{"compound": "monoclinic TaNb2Mo2W", "space_group": "C2/m, monoclinic", "method": "PET-MAD-S 1.6 (machine-learned potential)", "shear modulus (Hill average) [GPa]": 63.30, "Young's modulus (Hill average) [GPa]": 168.1, "highest zone-centre vibration of the computed cell [cm⁻¹]": 216.2, "energy of mixing from TaNb2Mo3 and TaNb2W3 in the P2/m structure [meV/atom]": 3.067, "Poisson's ratio (Hill average)": 0.327, "longitudinal speed of sound in a polycrystal [km/s]": 4.492}
{"compound": "Ta2NbCo9", "space_group": "R-3m", "method": "MACE-MPA-0 (machine-learned potential)", "shear modulus (Hill average) [GPa]": 103.2, "Young's modulus (Hill average) [GPa]": 271.0, "elastic constant C11 [GPa]": 409.6, "elastic constant C12 [GPa]": 184.9, "elastic constant C13 [GPa]": 148.5, "elastic constant C33 [GPa]": 393.8}
{"compound": "cubic V2MoMn", "space_group": "Fm-3m, cubic", "method": "PET-OMat-S (machine-learned potential)", "shear modulus (Hill average) [GPa]": 84.08, "Young's modulus (Hill average) [GPa]": 223.2, "elastic constant C11 [GPa]": 379.9, "elastic constant C12 [GPa]": 132.7, "elastic constant C44 [GPa]": 64.67, "Poisson's ratio (Hill average)": 0.327}
{"compound": "triclinic Sn5GeSi2C4", "space_group": "P1, triclinic", "method": "MACE-MPA-0 (machine-learned potential)", "shear modulus (Hill average) [GPa]": 14.78, "Young's modulus (Hill average) [GPa]": 41.12, "highest zone-centre vibration of the computed cell [cm⁻¹]": 851.3, "energy of mixing from Ge3SiC2 and Sn3SiC2 in the Cm structure [meV/atom]": 7.848, "Poisson's ratio (Hill average)": 0.391, "longitudinal speed of sound in a polycrystal [km/s]": 3.843}